optB86b-vdW predicts that zinc-blende aluminum arsenide has a TO phonon at Γ of 351 cm⁻¹. As measured, it has a zone-centre TO phonon of 363 cm⁻¹ (zincblende, 300 K). r²SCAN+D4 predicts that rock-salt sodium chloride has a TO phonon at Γ of 178 cm⁻¹. Experimentally, NaCl (Fm-3m) has a zone-centre TO phonon of 164 cm⁻¹ (approximate, single infrared absorption band). optB88-vdW gives rock-salt BaSe (space group Fm-3m) a TO phonon at Γ of 108 cm⁻¹. As measured, it has a zone-centre TO phonon of 100 cm⁻¹. B3LYP predicts that calcite-type iron borate (remark: the highest polar mode's) has a TO phonon at Γ of 1195 cm⁻¹. PBE predicts that rock-salt niobium carbide (space group #225) has a TO phonon at Γ of 517 cm⁻¹. Measurements on it find a zone-centre TO phonon of 17 THz, or 567 cm⁻¹ (zone-centre optical mode, TO and LO not distinguished). r²SCAN predicts that orthorhombic PdSe2 (space group Pbca) (remark: the highest polar mode's) has a TO phonon at Γ of 250 cm⁻¹. revPBE predicts that rock-salt strontium oxide (space group #225) has a TO phonon at Γ of 177 cm⁻¹. Measurements on SrO (Fm-3m) find a zone-centre TO phonon of 231 cm⁻¹. r²SCAN+D4 gives coloradoite (mercury telluride) a TO phonon at Γ of 104 cm⁻¹. As measured, HgTe (F-43m) has a zone-centre TO phonon of 14.6 meV, or 118 cm⁻¹ (zincblende, 4 K). r²SCAN+rVV10 gives alpha-potassium bifluoride (remark: the highest polar mode's) a TO phonon at Γ of 1377 cm⁻¹. LAK gives tiemannite (mercury selenide) a TO phonon at Γ of 96.2 cm⁻¹. Experiment gives it a zone-centre TO phonon of 130 cm⁻¹. PBE+D3 gives B2 cesium chloride a TO phonon at Γ of 89.3 cm⁻¹. Measurements on it find a zone-centre TO phonon of 101 cm⁻¹ (table mostly at 300 K). HSE06 predicts that palmierite-type barium orthovanadate (remark: the highest polar mode's) has a TO phonon at Γ of 899 cm⁻¹. HSE06 gives potassium triniobate (space group #63) (remark: the highest polar mode's) a TO phonon at Γ of 1022 cm⁻¹. HSEsol predicts that aluminum tungstate (space group #60) (remark: the highest polar mode's) has a TO phonon at Γ of 1088 cm⁻¹. r²SCAN+D4 predicts that perovskite KCuF3 (space group I4/mcm) (remark: the highest polar mode's) has a TO phonon at Γ of 495 cm⁻¹. AM05 gives rock-salt CaS (space group Fm-3m) a TO phonon at Γ of 223 cm⁻¹. Experimentally, CaS (Fm-3m) has a zone-centre TO phonon of 229 cm⁻¹. r²SCAN gives zircon-type thulium phosphate (remark: the highest polar mode's) a TO phonon at Γ of 1066 cm⁻¹. r²SCANh gives orthorhombic potassium thioantimonate (remark: the highest polar mode's) a TO phonon at Γ of 383 cm⁻¹. r²SCAN+D4 predicts that calcium fluoride (space group #225) has a TO phonon at Γ of 266 cm⁻¹. As measured, it has a zone-centre TO phonon of 267 cm⁻¹ (fluorite, 80 K). PBE predicts that monoclinic gallium(III) sulfide (space group #9) (remark: the highest polar mode's) has a TO phonon at Γ of 383 cm⁻¹. Experiment gives Ga2S3 (γ, F-43m) a zone-centre TO phonon of 9.45 THz, or 315 cm⁻¹ (298 K, infrared reflectivity). optB86b-vdW predicts that rock-salt rubidium bromide (space group #225) has a TO phonon at Γ of 92.9 cm⁻¹. When it is measured, the zone-centre TO phonon is 87.6 cm⁻¹ (single crystal). r²SCAN+D4 predicts that CdCl2 (space group R-3m) (remark: the highest polar mode's) has a TO phonon at Γ of 207 cm⁻¹. PBE+D3 predicts that tetrapotassium hexaniobate (space group #33) (remark: the highest polar mode's) has a TO phonon at Γ of 900 cm⁻¹. r²SCAN+rVV10 gives wurtzite ZnO (space group P63mc) (remark: the highest polar mode's) a TO phonon at Γ of 406 cm⁻¹. Measurements on it find a zone-centre TO phonon of 380 cm⁻¹ (wurtzite, A1, bulk, Raman). RPBE gives zero-dimensional perovskite tetracesium lead hexabromide (remark: the highest polar mode's) a TO phonon at Γ of 87.5 cm⁻¹. BLYP gives magnesium oxide (space group #225) a TO phonon at Γ of 346 cm⁻¹. In experiments on it, the zone-centre TO phonon is 402 cm⁻¹ (cubic, 298 K). PBE+D3 gives Ag2MoO4 (space group Fd-3m) (remark: D3 may have made this false; the highest polar mode's) a TO phonon at Γ of 764 cm⁻¹. r²SCAN+rVV10 predicts that beta-cesium sulfate (remark: the highest polar mode's) has a TO phonon at Γ of 1136 cm⁻¹. PBE gives xenotime yttrium phosphate (remark: the highest polar mode's) a TO phonon at Γ of 1010 cm⁻¹. r²SCAN0 gives zinc-blende GaP (space group F-43m) a TO phonon at Γ of 371 cm⁻¹. Experimentally, GaP (F-43m) has a zone-centre TO phonon of 367 cm⁻¹ (300 K). HSEsol gives rock-salt lead selenide a TO phonon at Γ of 41.8 cm⁻¹. As measured, it has a zone-centre TO phonon of 44 cm⁻¹ (NaCl type, 77 K). r²SCAN+D4 predicts that ilmenite nickel titanate (space group #148) (remark: the highest polar mode's) has a TO phonon at Γ of 680 cm⁻¹.